With optB88-vdW//rev-vdW-DF2, we obtain for the reaction SiClF2* → SiClF* + F* on Ru/Si-terminated CsCl-type RuSi(110) (remark: the same calculation in rev-vdW-DF2 missed its lab check) an activation energy (Ea) relative to the adsorbed reactant state of 1.11 eV. With HSE, we obtain for a Si atom (bonded to 1 N at 1.76 Å and 3 Si at 2.35 to 2.52 Å; 1.2 Å into the Si from the interface) in a stack of nitrided SiO2 on Si(001) (remark: one small model of the interface) a ground-state Si partial charge from intrinsic atomic orbitals of 0.41 e. With transition-state theory on r2SCAN+rVV10, we obtain for the reaction O-H* + Si(NCO)4 → O-Si(NCO)3* + HNCO on amorphous SiO2 with 4.1 OH per nm² (1.45 nm² cell, gas at 10 Pa) (remark: this method missed its lab check on sticking probabilities; one patch of a glass that a learned potential made; the adsorbed and transition states count from slightly different forms of the surface; the slab has a lower form) an Arrhenius activation energy referenced to the adsorbed state at 250 °C of 1.22 eV, a log10(ν / s⁻¹) of the reaction out of the adsorbed state at 250 °C of 12.1 and a log10 of the forward rate constant from the adsorbed state (s⁻¹) at 250 °C of 0.4. With PBEsol on r2SCAN geometries, we obtain for one impact of a neutral 25 eV Ar atom on adsorbate-free monoclinic HfO₂(1̄11) (incident along the normal, on a line that passes 0.83 Å from O 1.0 Å below the top and 1.46 Å from Hf 1.5 Å below the top, slab at 0 K, at the moment of the greatest force on the projectile) (remark: not checked against measurements; one trajectory, not a mean) an E_pot − E_pot(slab at rest, projectile at ∞) of 13.29 eV. With rev-vdW-DF2, we obtain for Al-terminated RuAl(100) with an adlayer of NH₃ (surface cell area 1.07 nm²) (remark: the program warned about an electronic state) a φ (coverage 5.6 nm⁻²) of 2.49 eV, a Δq_Bader per adsorbate (mean, negative for electron gain) at 5.6 nm⁻² of -0.25 e, a φ (coverage 7.4 nm⁻²) of 2.54 eV and a Δq_Bader per adsorbate (mean, negative for electron gain) at 7.4 nm⁻² of -0.27 e. Calculations on a Ga atom (with a share of the trapped electrons; neighbours O at 1.83, 1.87 and 1.91 Å; nearest metal Ga at 2.64 Å; 1.58 Å from the defect) at an O vacancy (charge 0; the missing O was bonded to 1 In and 2 Ga; nearest metals Ga at 1.6 Å, Ga at 1.6 Å, In at 2.1 Å, Zn at 3.2 Å and In at 3.2 Å) in amorphous In-Ga-Zn oxide (In:Ga:Zn = 2:1:1) with r²SCAN (remark: a learned potential made the glass) yield a change in atomic-sphere s occupancy Δns (same atom, with the defect minus without) of 0.06. With LAK, we obtain for LaRh₃Ga₂ in #191 (r2SCAN lattice parameters and atomic positions) a Fermi velocity averaged over the Fermi surface of 6.69 ×10⁵ m/s. With ωB97M-V/C-PCM//B3LYP-D4, we obtain for Si(OH)₃–OSi(OH)F₂ + H2O (aqueous Si–O cleavage, SiO₂ cluster model) (neat H₂O, associative path, 3 added explicit H₂O) (remark: this method missed its lab check; the change with temperature is unreliable) a per-bond log10 TST rate (rate in s⁻¹) in water alone at T = 80 °C of -0.1 and a per-bond log10 TST rate (rate in s⁻¹) in water alone at T = 160 °C of 0.3.